DFT results

* Cr4GeTe8 in F-43m, #216: r²SCAN+rVV10 Cr 3d PDOS at EF (states/eV/Cr atom) 0.18, Ge 4s PDOS at EF (states/eV/Ge atom) 0.11, Ge 4p PDOS at EF (states/eV/Ge atom) 0.12, Te 5s PDOS at EF (states/eV/Te atom) 0.010, Te 5p PDOS at EF (states/eV/Te atom) 0.29
* Sr3Rh4Ga4 in I-43m: r²SCAN Sr 4d PDOS at EF (states/eV/Sr atom) 0.32, Rh 4d PDOS at EF (states/eV/Rh atom) 0.44, Ga 4s PDOS at EF (states/eV/Ga atom) 0.049, Ga 4p PDOS at EF (states/eV/Ga atom) 0.40
* Ti6AuIn in Pm-3: r²SCAN Ti 3d PDOS at EF (states/eV/Ti atom) 1.07, Au 5d PDOS at EF (states/eV/Au atom) 0.088, In 5s PDOS at EF (states/eV/In atom) 0.019, In 5p PDOS at EF (states/eV/In atom) 0.21
* MgHfCu2 in P4/mmm, #123: r²SCAN Hf 5d PDOS at EF (states/eV/Hf atom) 0.96, Cu 3d PDOS at EF (states/eV/Cu atom) 0.10
* TiNb2 in I4/mmm, #139: r²SCAN Ti 3d PDOS at EF (states/eV/Ti atom) 1.95, Nb 4d PDOS at EF (states/eV/Nb atom) 1.42
* Ca3Zn7Ga4 in C2/m: r²SCAN Ca 3d PDOS at EF (states/eV/Ca atom) 0.40, Zn 3d PDOS at EF (states/eV/Zn atom) 0.010, Ga 4s PDOS at EF (states/eV/Ga atom) 0.033, Ga 4p PDOS at EF (states/eV/Ga atom) 0.46
* ordered ScHf0.25Zr0.75 in Pmn21, #31: r²SCAN Sc 3d PDOS at EF (states/eV/Sc atom) 1.04, Hf 5d PDOS at EF (states/eV/Hf atom) 1.06, Zr 4d PDOS at EF (states/eV/Zr atom) 1.08
* Ta4AuAlC2 in P-6m2, #187: r²SCAN Ta 5d PDOS at EF (states/eV/Ta atom) 0.53, Au 5d PDOS at EF (states/eV/Au atom) 0.13, Al 3p PDOS at EF (states/eV/Al atom) 0.080, C 2p PDOS at EF (states/eV/C atom) 0.048